Calculated properties

r²SCAN predicts that Fr2NaRuF6 (space group Fm-3m, #225) has an electrons per atom (filled shells, Ru 4d) of 6.1, a band centre from the valence band top (filled shells, Ru 4d) of -2.25 eV, an electrons per atom (filled shells, F 2p) of 5.7 and a band centre from the valence band top (filled shells, F 2p) of -4.93 eV.